| Crystal | Theory | Remark | Result |
|---|---|---|---|
| β-Ga2O3/β-Al0.5In0.25Ga1.25O3 on β-Ga2O3(010) | a dielectric-dependent hybrid+SOC | - | electron barrier from the first layer into the second 0.230 eV; theoretical first layer's gap 5.041 eV; theoretical second layer's gap 5.172 eV |
| I-4 ZnIn2Se4(100) grown on Fm-3m CaSe(100) | r2SCAN+rVV10 with HSE06 band edges | - | valence offset (film less substrate) -1.47 eV; conduction offset (film less substrate) -2.50 eV |
| Im-3m Ra(100) on P-4m2 AlGaAs2(001) [zincblende (100)] | r2SCAN+rVV10 with HSE06 band edges | this method failed a lab check: a barrier's change between two metals on one substrate | electron barrier 0.97 eV; hole barrier 0.78 eV |
| Bi(0001) on HfO2(−111) (baddeleyite structure) | r2SCAN+rVV10 | - | spacing 2.34 Å |
| P-4m2 CdZnTe2(100) [zincblende (110)] on Cmcm BaZnOS(110) | r2SCAN+rVV10 with HSE06 band edges | - | valence offset (film less substrate) 0.32 eV; conduction offset (film less substrate) -1.53 eV |
| RhGe/β-Ga2O3(100) | r2SCAN with HSE06 band edges | this method failed its lab check | electron barrier 0.50 eV; hole barrier 3.69 eV |
| Ti2In5 on AlGaN2(10-10) | r2SCAN with HSE06 band edges | this method failed its lab check | electron barrier 1.46 eV; hole barrier 2.72 eV |
| I-42d CuAlSe2(110) grown on I-42d MgGeP2(110) | r2SCAN+rVV10 with HSE06 band edges | not checked against measurements | valence offset (film less substrate) 0.06 eV; conduction offset (film less substrate) 0.28 eV |
| I-42d CuAlSe2(101) on Pbcm CaNb2O4(100) | r2SCAN+rVV10 | - | work of separation 0.98 J/m²; shortest distance across 2.61 Å; interface dipole 0.94 eV |
| R-3m Sb(0001)/R-3c LaCuO3(01-12) interface | r2SCAN+rVV10 | - | work of separation 2.02 J/m²; shortest distance across 1.96 Å; contact potential -2.01 eV |
| R-3m HgIn(11-20) on P6322 BaAl2O4(0001) | r2SCAN+rVV10 with HSE06 band edges | this method failed a lab check: a barrier's change between two metals on one substrate | electron barrier 1.42 eV; hole barrier 4.21 eV |
| Cmc21 Ge2ON2(110)/F-43m AlAs(110) interface | r2SCAN+rVV10 | - | work of separation 1.25 J/m²; shortest distance across 1.73 Å; interface dipole 0.21 eV |
| a-Hf0.9Al0.1O1.95 gate dielectric on Si | dielectric-dependent PBE0 | a learned potential made the glass; this method failed its lab check | theoretical insulator gap 6.067 eV |
| amorphous Si0.6Ba0.4O1.6 on GaN | r2SCAN | a learned potential made the glass | insulator density 3.674 g/cm³; insulator's optical permittivity 2.572 |
| Ge/Al0.0625Ga0.9375As on Ge(110) | HSE06+SOC | - | hole barrier from the first layer into the second 0.627 eV; theoretical first layer's gap 0.716 eV; theoretical second layer's gap 1.378 eV |
| Al(001)/anatase-type TiO2(001) stack | r2SCAN+rVV10 with HSE06 band edges | - | electron barrier 0.04 eV |